Simulation summary

Task: estimate the r²SCAN result for the GaPt2Zr2(010) surface (C2/c, No. 15) (11.2 Å slab).
Answer: surface energy per unit area 1.82 J m-2

Q: What does TM give for the As3BiPd4(010) surface (Imm2, No. 44) (12.0 Å slab) (remark: doubtful: it includes the strain energy of another functional's geometry)?
A: The surface energy per unit area is 1.28 J m-2.

Task: estimate the r²SCAN result for the Al4As3P(11-20) surface (P3m1, No. 156) (7.9 Å slab).
Answer: surface energy per unit area 0.79 J m-2

Q: What does GAM give for the PtSc3Si2Zn3(10-10) surface (P-62m, No. 189) (22.5 Å slab) (remark: doubtful: it includes the strain energy of another functional's geometry)?
A: The surface energy per unit area is 1.72 J m-2.

Q: What does PET-OMat-S (machine-learned potential) give for the (110) surface of AlVO4 (Cmcm) (4.5 Å film)?
A: The surface energy per unit area is 0.53 J m-2.

Q: What does MACE-MPA-0 (machine-learned potential) give for the Pb4S3Se(010) surface (P21/m, No. 11) (4.2 Å slab)?
A: The surface energy per unit area is 0.16 J m-2.

Q: What does HSE06 give for the I5Na4Rb(010) surface (C2/m, No. 12) (9.3 Å slab)?
A: The surface energy per unit area is 0.17 J m-2.

Task: estimate the PBEsol result for the BRh2(001) surface (Pnnm, No. 58) (9.4 Å slab).
Answer: surface energy per unit area 2.89 J m-2

Q: What does HSE06 give for the Mo2NbTa3(110) surface (P4/mmm, No. 123) (4.5 Å slab) (remark: doubtful: it includes the strain energy of another functional's geometry)?
A: The surface energy per unit area is 2.83 J m-2.

Task: estimate the HSE06 result for the (11-20) surface of Y2InP (R-3m) (5.8 Å film) (remark: doubtful: it includes the strain energy of another functional's geometry).
Answer: surface energy per unit area 1.22 J m-2

Q: What does EAM (force field) give for the (010) surface of Co2PtNi4 (Imm2) (8.7 Å film)?
A: The surface energy per unit area is 2.14 J m-2.

Task: estimate the r²SCAN result for the Ag5MgSr(100) surface (I-4m2, No. 119) (3.6 Å slab).
Answer: surface energy per unit area 0.95 J m-2

Q: What does HSE06 give for the (100) surface of ZnSe (Pmmn) (8.0 Å film)?
A: The surface energy per unit area is 0.31 J m-2.
Measurements on ZnSe (F-43m) find a surface energy of 0.6 J/m² ((110) face, fracture energy, fracture experiments).

Task: estimate the r2SCAN+D3(BJ) result for the Mg5Zn(11-20) surface (P-6m2, No. 187) (7.8 Å slab) (remark: doubtful: it includes the strain energy of another functional's geometry).
Answer: surface energy per unit area 0.88 J m-2

Task: estimate the MS0 result for the AgAu8(110) surface (I4/mmm, No. 139) (6.1 Å slab) (remark: doubtful: it includes the strain energy of another functional's geometry).
Answer: surface energy per unit area 1.09 J m-2

Task: estimate the HISS result for the Pd5V2(001) surface (C2/c, No. 15) (10.5 Å slab) (remark: doubtful: it includes the strain energy of another functional's geometry).
Answer: surface energy per unit area 1.54 J m-2

Q: What does optPBE-vdW give for the Al5HfRh2(100) surface (I4/mmm, No. 139) (6.1 Å slab) (remark: doubtful: it includes the strain energy of another functional's geometry)?
A: The surface energy per unit area is 1.85 J m-2.

Task: estimate the LDA result for the AuBa2P(110) surface (Fm-3m, No. 225) (8.3 Å slab) (remark: doubtful: it includes the strain energy of another functional's geometry).
Answer: surface energy per unit area 0.65 J m-2

Task: estimate the HSE06 result for the MgZnZr4(110) surface (P4/mmm, No. 123) (6.6 Å slab) (remark: doubtful: it includes the strain energy of another functional's geometry).
Answer: surface energy per unit area 1.62 J m-2

Task: estimate the r²SCAN result for the EuHgPb(10-10) surface (P63mc, No. 186) (4.3 Å slab) (remark: doubtful: it includes the strain energy of another functional's geometry).
Answer: surface energy per unit area 0.76 J m-2

Q: What does r²SCAN give for the (110) surface of HfPdCuIn (F-43m) (6.8 Å film)?
A: The surface energy per unit area is 1.61 J m-2.

Q: What does PBEsol give for the BPt2Rh4Sc2(101) surface (I4/mmm, No. 139) (18.4 Å slab)?
A: The surface energy per unit area is 2.33 J m-2.

Task: estimate the r2SCAN+D4 result for the As2BaCa(11-20) surface (P-6m2, No. 187) (9.4 Å slab).
Answer: surface energy per unit area 0.85 J m-2

Q: What does SevenNet-l3i5 (machine-learned potential) give for the (010) surface of scandium sesquitelluride (Sc2Te3) (P21/m, No. 11) (10.1 Å slab)?
A: The surface energy per unit area is 0.53 J m-2.

Task: estimate the HISS result for the (101) surface of Pt4NiAg (P4/mmm) (10.7 Å film) (remark: doubtful: it includes the strain energy of another functional's geometry).
Answer: surface energy per unit area 1.53 J m-2

Q: What does r2SCAN+SOC give for the CuInSn2(110) surface (P4/mmm, No. 123) (4.5 Å slab)?
A: The surface energy per unit area is 0.43 J m-2.

Task: estimate the BEEF-vdW result for the Co2Fe2NiPt(10-10) surface (P-3m1, No. 164) (7.0 Å slab) (remark: doubtful: it includes the strain energy of another functional's geometry).
Answer: surface energy per unit area 2.14 J m-2

Q: What does r2SCAN+rVV10 give for the Cr2MoW3(101) surface (P4/mmm, No. 123) (11.6 Å slab) (remark: doubtful: a missing or small moment may come from starting with too little spin, or none)?
A: The surface energy per unit area is 4.11 J m-2.

Task: estimate the HSE06 result for the GaIrLaY(010) surface (Amm2, No. 38) (6.2 Å slab) (remark: doubtful: it includes the strain energy of another functional's geometry).
Answer: surface energy per unit area 1.00 J m-2

Task: estimate the HISS result for the In3Ir2Mg3Rh(10-10) surface (P-62m, No. 189) (6.6 Å slab) (remark: doubtful: it includes the strain energy of another functional's geometry).
Answer: surface energy per unit area 1.48 J m-2

Task: estimate the vdW-DF3-opt1 result for the (11-20) surface of kotulskite (PdTe) (P63/mmc) (8.3 Å film).
Answer: surface energy per unit area 0.70 J m-2

Q: What does LDA give for the C2GaSnZr4(11-20) surface (P-6m2, No. 187) (5.0 Å slab) (remark: doubtful: it includes the strain energy of another functional's geometry)?
A: The surface energy per unit area is 2.23 J m-2.